Calculated properties

Within MS2, ZrGeSi2O8 (space group Imm2, orthorhombic) is found to have a hole effective mass (harmonic mean over directions) of 1.635 m0.